First-principles data

Compound & Case & Functional & Remark & ¹⁷O quadrupolar coupling constant C_Q [MHz] \\
\hline
a-InGaO (In:Ga = 1:2) & O atom (bonded to 2 Ga; to 1 In and 2 Ga without the defect; 1.43 Å from the defect) at an O vacancy (charge +2; the missing O was bonded to 1 In and 2 Ga; nearest metals In at 2.4 Å, Ga at 2.5 Å, Ga at 2.6 Å, Ga at 2.8 Å and Ga at 3.2 Å) & HSE06 on r²SCAN geometries & such values missed their lab check; a learned potential made the glass; includes a lasting rearrangement of the glass & -6.38 \\